Simulation summary

Q: What does r2SCAN+SOC give for chlorine substituting for carbon (Cl_{C}) in hexagonal Nb2CN [P-6m2] (1 out of 8)?
A: The average DOS within approximately ±0.4 eV of the Fermi level is 0.348 states/eV per atom.

Task: estimate the HSE12s result for hexagonal Ca2YGa6 (10-10) [P6/mmm] (6.3 Å thick).
Answer: work function 3.96 eV

Q: What does HSE06 give for tetragonal Rb4IrO4 (100) [I4/m] (12.2 Å thick) (remark: not the ground state)?
A: The surface energy per unit area is 0.42 J/m^2.

Q: What does PET-OMAD-S (machine-learned potential) give for hexagonal BaCaRh6Ge4 [P6/mmm] (remark: doubtful: the cell and its end members may not have kept one structure)?
A: The mixing enthalpy with respect to P6/mmm BaRh3Ge2 and P6/mmm CaRh3Ge2 is 8.310 meV/atom.